Calculated properties

[PBEsol] α-MnS [Fm-3m]: near-Fermi-level density of states (DOS, window half-width ≈ 0.4 eV) = 0.656 states/eV per atom, spin polarization P close to the Fermi level = -24.39 %, Voigt–Reuss–Hill shear modulus = 48.21 GPa, isotropic Young's modulus in the Voigt–Reuss–Hill (VRH) scheme = 117.7 GPa, elastic stiffness constant C11 = 172.3 GPa, elastic stiffness constant C12 = 19.39 GPa [experimental value: C11 = 143 GPa (NaCl structure), C12 = 74 GPa (NaCl structure)]
[PBEsol] Ag8As [I4/mmm], gold substituting for silver (next to 10 Ag and 2 As), 1 in 24: near-Fermi-level density of states (DOS, window half-width ≈ 0.4 eV) = 0.303 states/eV per atom
[r2SCAN+SOC] TaRhCu4 [F-43m], palladium substituting for copper, 25% Pd: near-Fermi-level density of states (DOS, window half-width ≈ 0.4 eV) = 0.535 states/eV per atom
[HSE06] Zr2Ti3NbN6 [Pm], neutral titanium monovacancy (site 3 of 3), 24-atom cell: near-Fermi-level density of states (DOS, window half-width ≈ 0.4 eV) = 0.265 states/eV per atom
[HSE06] MoSi3C4 [P1], neutral C vacancy (site 1 of 4), 32-atom cell (remark: doubtful: the cells may differ in a second way, such as a distortion that only some of them made, so their differences needn't come from the stated change): near-Fermi-level density of states (DOS, window half-width ≈ 0.4 eV) = 0.064 states/eV per atom
[HISS] Ta4Nb2TiC7 [Cm], neutral carbon monovacancy (site 7 of 7), 42-atom cell: near-Fermi-level density of states (DOS, window half-width ≈ 0.4 eV) = 0.276 states/eV per atom
[OFR2] La6PtSe5 [C2/m]: near-Fermi-level density of states (DOS, window half-width ≈ 0.4 eV) = 0.629 states/eV per atom
[HSE06] Pt2NiGe4 [R-3m], neutral germanium monovacancy (6-fold site), 28-atom cell: near-Fermi-level density of states (DOS, window half-width ≈ 0.4 eV) = 0.297 states/eV per atom
[r2SCAN] ZrVSe4 [P2_1], neutral native zirconium interstitial, 24-atom cell: near-Fermi-level density of states (DOS, window half-width ≈ 0.4 eV) = 0.278 states/eV per atom, spin polarization P close to the Fermi level = 46.77 %, net spin magnetization integrated over the cell = 6.001 μ_B, max. atomic spin moment ms = 1.876 μ_B
[HSE06] Sn4SeS3Te4 [Cm]: near-Fermi-level density of states (DOS, window half-width ≈ 0.4 eV) = 0.175 states/eV per atom
[r2SCAN] ZrWCoSi2 [I-4m2], neutral silicon-on-tungsten antisite defect, 25-atom cell: near-Fermi-level density of states (DOS, window half-width ≈ 0.4 eV) = 0.625 states/eV per atom, spin polarization P close to the Fermi level = -22.92 %, net spin magnetization integrated over the cell = 6.074 μ_B, max. atomic spin moment ms = 1.872 μ_B
[HSE06] L12 FePd3 [Pm-3m], Au substituting for Fe, 1 in 8: near-Fermi-level density of states (DOS, window half-width ≈ 0.4 eV) = 0.404 states/eV per atom, spin polarization P close to the Fermi level = -33.35 %, net spin magnetization integrated over the cell = 32.97 μ_B, max. atomic spin moment ms = 3.841 μ_B
[HSE06] WAl3 [Pmm2]: near-Fermi-level density of states (DOS, window half-width ≈ 0.4 eV) = 0.250 states/eV per atom
[vdW-DF2] Sr3Ag2Zn2P4 [P-3m1], antimony substituting for phosphorus (3-fold site), 1 in 12 (remark: doubtful): near-Fermi-level density of states (DOS, window half-width ≈ 0.4 eV) = 0.107 states/eV per atom
[SG4] Ba6NO3F2 [C2/m], neutral barium monovacancy (site 2 of 2), 36-atom cell: near-Fermi-level density of states (DOS, window half-width ≈ 0.4 eV) = 0.141 states/eV per atom
[PBEsol] Sc3Se [Pnma], In substituting for Sc (14-fold site), 1 in 24: near-Fermi-level density of states (DOS, window half-width ≈ 0.4 eV) = 1.012 states/eV per atom
[vdW-DF] Zr4TiO5 [C2/m] (remark: doubtful: the average over energy may be far from the value at the Fermi level itself, and can even change the other way): near-Fermi-level density of states (DOS, window half-width ≈ 0.4 eV) = 0.348 states/eV per atom
[r2SCAN] Ru5Pt3 [Cmm2], neutral ruthenium monovacancy (next to 4 Pt and 8 Ru), 32-atom cell: near-Fermi-level density of states (DOS, window half-width ≈ 0.4 eV) = 1.153 states/eV per atom
[mBEEF] Hf4S4SeTe3 [P3m1], phosphorus substituting for sulfur (site 2 of 4), 1 in 12: near-Fermi-level density of states (DOS, window half-width ≈ 0.4 eV) = 0.231 states/eV per atom
[rVV10] Zr2S3Te [C2/m], antimony substituting for sulfur (site 2 of 3), 1 in 18: near-Fermi-level density of states (DOS, window half-width ≈ 0.4 eV) = 0.229 states/eV per atom
[optB88-vdW] Nb2MoReS8 [Imm2], Bi substituting for S (site 3 of 4), 1 in 16 (remark: doubtful: the average over energy may be far from the value at the Fermi level itself, and can even change the other way): near-Fermi-level density of states (DOS, window half-width ≈ 0.4 eV) = 0.545 states/eV per atom
[r2SCAN+SOC] YPt6Ga [P4/mmm], Sn substituting for Ga, 1 in 4: near-Fermi-level density of states (DOS, window half-width ≈ 0.4 eV) = 0.574 states/eV per atom
[r2SCAN+D3(BJ)] Sc3TaPt12 [P4/mmm], neutral oxygen at an interstitial site, 32-atom cell: near-Fermi-level density of states (DOS, window half-width ≈ 0.4 eV) = 0.464 states/eV per atom
[vdW-DF-cx] LaRu2Ga3 [P6/mmm], germanium substituting for gallium, 1 in 18: near-Fermi-level density of states (DOS, window half-width ≈ 0.4 eV) = 0.797 states/eV per atom
[HSE06] Sc6IrSb2 [P31m], neutral Sb-on-Sc antisite (11-fold site), 27-atom cell: near-Fermi-level density of states (DOS, window half-width ≈ 0.4 eV) = 0.589 states/eV per atom
[HISS] TiSnS3Se [Imm2]: near-Fermi-level density of states (DOS, window half-width ≈ 0.4 eV) = 0.014 states/eV per atom
[HSE06] Pb3CdSn2Te6 [Pm], neutral tellurium monovacancy (next to 3 Pb and 3 Sn), 24-atom cell: near-Fermi-level density of states (DOS, window half-width ≈ 0.4 eV) = 0.137 states/eV per atom
[SOGGA] Rh4Co4Hg4Al3Ga [P-43m]: near-Fermi-level density of states (DOS, window half-width ≈ 0.4 eV) = 0.898 states/eV per atom, spin polarization P close to the Fermi level = -19.11 %, max. atomic spin moment ms = 0.254 μ_B
[HSE06] TiCoAl [Cmcm]: near-Fermi-level density of states (DOS, window half-width ≈ 0.4 eV) = 0.365 states/eV per atom
[r2SCAN] TaVPd6 [P4/mmm], molybdenum substituting for vanadium, 1 in 4: near-Fermi-level density of states (DOS, window half-width ≈ 0.4 eV) = 0.504 states/eV per atom, net spin magnetization integrated over the cell = 9.977 μ_B, max. atomic spin moment ms = 2.173 μ_B
[GAM] Ca2Au3Sn2 [C2/m]: near-Fermi-level density of states (DOS, window half-width ≈ 0.4 eV) = 0.342 states/eV per atom
[PBEsol] NbO [Pm-3m], Zn substituting for Nb, 1 in 12: near-Fermi-level density of states (DOS, window half-width ≈ 0.4 eV) = 0.378 states/eV per atom